formula	symmetry	system	functional	result
aluminum monoselenide	Pnnm, #58	-	PET-OMat-S (machine-learned potential)	V/N 27.3 Å³ per atom
ordered TiSSe₀.₅Te₀.₅	P3m1, #156	-	r2SCAN+rVV10	V/N 21.9 Å³ per atom
HfAg₅ intermetallic	P4/mmm, #123	-	PET-OMat-S (machine-learned potential)	C44 44.26 GPa; polycrystalline Poisson's ratio ν (Hill average) 0.386; polycrystalline longitudinal sound velocity 3.323 km s⁻¹; v_t (polycrystal) 1.434 km s⁻¹; Debye temperature from elastic constants 182.7 K
β-ZrSi	Cmcm	+3% biaxial strain in the (010) plane	HSE06	wavenumber of the lowest-lying optical phonon at the Brillouin zone centre (negative if imaginary) 137.2 1/cm